pristine Cu(100), surface Cu atom (bonded to 8 Cu, and to Cl of the adsorbate; 0.1 Å above the adsorbate-free surface's top heavy atom; one of 5 alike) beside reacted SiH2Cl2 (split into ClH2Si (on Cu) and Cl (on Cu)), coverage 0.99 per nm² | r2SCAN+rVV10 (remark: other products may be lower) | shortest bond length Cu-Cu 2.47 Å | longest bond length Cu-Cu 2.59 Å | bond length Cu-Cl (to the adsorbate) 2.56 Å
t-HfO2 (110) slab in vacuum (P42/nmc, 6 cation layers), indexed on a 3.6 × 3.6 × 5.2 Å cell, with 2 × (O added as a peroxide) on each face per 26 Å² cell | PBEsol on r2SCAN+rVV10 geometries (remark: not checked against measurements; it may have no barrier to the lower form; only metastable) | surface energy (mean of both faces, relative to the crystal and free O2 at 0 K) 1.68 J/m2 | energy relative to the bulk monoclinic (P21/c) phase and free O2 at 0 K 589.6 meV per cation | magnitude of the difference between its faces' vacuum levels 0.01 eV
single interstitial Ni atom in a-Si4O5N2, charge -1, Fermi level at mid-gap, mean over cells' lowest sites | r2SCAN+rVV10 on r2SCAN geometries (remark: not checked against measurements; a learned potential made the glass) | solution energy (against bulk Ni) 1.60 eV | solution energy (against a free Ni atom) -3.25 eV
Zn2SnO4 (P4122) doped to 1.5×10²¹ cm⁻³ with Si on the Sn sublattice (12.5% of sites), periodic array of neutral dopants, at the undoped r2SCAN lattice, no spin-orbit coupling | LAK on r2SCAN geometries (remark: not checked against measurements) | shift of the valence band edge on doping (aligned at the host's cores) 0.030 eV | spectral weight kept by the valence band edge 95 % | share of the valence band edge on Si 0.0 % | shift of the conduction band edge on doping (aligned at the host's cores) 0.016 eV | spectral weight kept by the conduction band edge 99 % | share of the conduction band edge on Si 1.3 %
4H-silicon carbide [P6_3mc], sulfur–carbon complex (S_{C}–C_{Si}), in its lowest form at each charge | DD-r2SCAN (remark: not checked against measurements) | transition level above valence band (+1/0) 2.52 eV | pressure coefficient of the transition level's height above the valence band (+1/0) -1 meV/GPa | pressure coefficient of the transition level's depth below the conduction band (+1/0) 4 meV/GPa
the aqueous cleavage of the Si-N bond of Si(NH2)F2-NHSiH3 (a cluster model of silicon nitride) by HF with H3PO4, 3 further explicit waters, etchant at 1 mol/L, its parts already together, associative path | r2SCAN-D4/SMD//B3LYP-D4 (remark: this method missed its lab check; the change with temperature is unreliable; probably overstates the barrier, as another protonated group would leave first; ωB97M-V's Si-N barriers are far below those from measured etch rates) | log10 of the Eyring rate per bond in s⁻¹ (80 °C, 1 mol/L of preassociated etchant) 0.9 | log10 of the Eyring rate per bond in s⁻¹ (160 °C, 1 mol/L of preassociated etchant) 3.2
wurtzite AlN [P63mc], Y on Al's site next to interstitial N, charge +1, spin 1, about C1 symmetry, nucleus: N with 4 Al at 1.84 to 1.91 Å, 2.89 Å from the atom with the most spin | HSE | isotropic ¹⁴N hyperfine coupling a 2.60 MHz | axial ¹⁴N hyperfine coupling b (A∥ = a + 2b) 0.86 MHz | quadrupole coupling eQVzz/h of ¹⁴N 0.39 MHz | field-gradient asymmetry η 0.68 | net spin on the atom (in its Voronoi cell) 0.028 electrons | net s spin on the atom (in its PAW sphere) 0.002 electrons
encounter complex in the gas-phase protolytic reaction of AlH(CH3)2 with CH3CH2OH yielding Al(CH3CH2O)(CH3)2 and H2, singlet | PBE0-D3(BJ)//ωB97X-D3(BJ) (remark: not checked against measurements) | enthalpy at 298 K relative to the separated reactants -84.5 kJ/mol
H/Ge(100)-(2×1) with H-Ge-Ge-H dimers, etch step (*Ge)2GeI2 → the surface without it + GeI2(g) (GeI2 leaving; once the site has reacted with 1 HI), 1.28 nm² cell | rev-vdW-DF2//r2SCAN+rVV10 (remark: r2SCAN+rVV10 missed its lab check on desorption) | reaction energy (to the separated products) 1.84 eV | desorption energy of the gaseous product 0.76 eV
baddeleyite (zirconia), scandium–carbon complex (Sc_{Zr}–C_{O}), charge +1, spin 1, on the O site with 3 Zr at a mean 2.09 Å, about C1 symmetry, nucleus: O with 4 Zr at 2.12 to 2.33 Å, 2.59 Å from the atom with the most spin | PBEsol on HSE06 geometries | isotropic ¹⁷O hyperfine coupling a -10.1 MHz | axial ¹⁷O hyperfine coupling b (A∥ = a + 2b) -2.87 MHz | quadrupole coupling eQVzz/h of ¹⁷O -0.90 MHz | net spin on the atom (in its Voronoi cell) 0.044 electrons
interstitial F at the metastable form of the coincidence interface of Al3Sc(111) with N-terminated wurtzite AlN(000-1), one solute atom per 1.16 nm², matched at 4:13 surface cells, rotated by 13.9°, AlN strained by 3.2% and 3.2% | r²SCAN (remark: this method missed its lab check; an idealized interface, with no sites tried inside the AlN; the clean interface may be only metastable; the conductor would break within itself first; the fracture surfaces are metastable; includes a transfer of charge that parted faces wouldn't have) | Rice-Wang change in the work of separation per solute atom (negative if embrittling) (solute on the AlN fracture surface) 1.96 eV | change in the work of separation per area (solute on the AlN fracture surface) 0.27 J/m²
amorphous In-Zn oxide (In:Zn = 1:2), Zn atom (bonded to 4 O; 2.43 Å from the defect) at interstitial H (charge -1; as a hydroxyl; nearest metals Zn at 2.4 Å, Zn at 2.4 Å, Zn at 2.4 Å, Zn at 2.4 Å and In at 2.5 Å) | r²SCAN (remark: not checked against measurements; a learned potential made the glass; it may ionize in a larger cell; metals trap two of the electrons, and in HSE06 such forms are almost never as stable as charge +1; without the cell's charged background, about 0.2 eV higher per unit of positive charge; with the core hole its sign may differ) | initial-state Zn 1s binding-energy shift (relative to its element's mean in the defect-free film) -0.10 eV | initial-state Zn 1s binding-energy shift (relative to the same atom without the defect) 0.11 eV